First-principles data

Task: estimate the r²SCAN result for TiV2Tc2Co in Pmma (remark: the magnetic order is undecided).
Answer: maximum local moment m_max 1.45 μ_B, magnetization 0.00 T, abs((N_↑ − N_↓)/(N_↑ + N_↓)) at EF 0.00 % and energy by which FM order is favored over the best competing order -4 meV per magnetic atom

Task: estimate the r²SCAN result for a (110) slab of Ni3Ge2Si in Pmmn, No. 59.
Answer: Ead of H using r²SCAN 0.07 eV, Ead of O using r²SCAN 0.15 eV and r2SCAN adsorption energy of H relative to that of O -0.08 eV

Q: What does r²SCAN give for TiNb3C4 in Cmmm, No. 65?
A: The shear modulus of elasticity is 213 GPa and the elastic modulus (E) is 517 GPa.

Q: What does r²SCAN give for the (001) surface of WAl in P4/nmm (slab: large)?
A: The E_ads of H2O (r2SCAN) is -0.59 eV, the E_ads of NH3 (r2SCAN) is -0.86 eV and the H2O adsorption energy minus NH3 adsorption energy with the r2SCAN meta-GGA functional is 0.27 eV.

Q: What does HSE06 with spin-orbit coupling give for CsTh2As2P in P3m1, No. 156?
A: The offset of the lowest direct bandgap above the fundamental bandgap (HSE06 hybrid functional with spin–orbit interaction) is 0.13 eV and the decrease in the HSE06 bandgap on including SOC is 0.12 eV.

Q: What does r²SCAN give for NaLa2Zr2Ta3S10 in Cm, No. 8?
A: The bulk modulus B is 94 GPa.

Q: What does the study of adsorption in HSE06+D4 (starting from r2SCAN's structures) give for a (110) slab of PdCl2 in Pnnm, No. 58 (slab: large)?
A: The energy of adsorption of CO from the D4-corrected HSE06 hybrid functional is -0.10 eV.

Q: What does r2SCAN+rVV10 give for the (10-1) surface of HfZrO4 in P21/c?
A: The E_surf is 1.63 J/m2.